According to GAM, GaAl₄P₂As₃ [I4̄m2, tetragonal] has a CBM effective mass of 0.29 m₀.
At the DFT (PBEsol) level, InGa3P2As2 [Cm] shows a CBM effective mass of 0.06 m₀.
According to DFT (PBEsol), the magnesium cadmium zinc telluride MgCdZn₃Te₅ [Cm, monoclinic] has a CBM effective mass of 0.10 m₀.
According to rev-vdW-DF2, an atomically thin sheet of PbAt₂ [R3̄m, rhombohedral] (3 layers) has a CBM effective mass of 0.17 m₀.
According to HSEsol, In₃GaSe₄Te₄ [P1, triclinic] has a CBM effective mass of 0.22 m₀.
At the mBEEF level, the yttrium scandium indium nitride YSc₂InN₄ [Imma, orthorhombic] shows a CBM effective mass of 0.35 m₀.
At the r²SCAN+D3(BJ) level, Zr2Br3ClI4 [P1] (remark: doubtful) shows a CBM effective mass of 2.47 m₀.
According to r2SCAN meta-GGA, Al4SnSiSe2 [I-4] has a CBM effective mass of 0.36 m₀.
According to r2SCAN meta-GGA, Al₂InSi₃C₃N₃ [P31m, trigonal] has a CBM effective mass of 0.37 m₀.
At the HISS level, the yttrium scandium aluminum nitride YSc₄AlN₆ [C2/m, monoclinic] (remark: doubtful) shows a CBM effective mass of 0.31 m₀.
According to mBJ, Al4ZrSiO10 [Amm2] (remark: doubtful) has a CBM effective mass of 5.14 m₀.
At the HSE06 hybrid DFT level, the indium aluminum gallium antimonide InAlGa₃Sb₅ [Cm, monoclinic] shows a CBM effective mass of 0.04 m₀.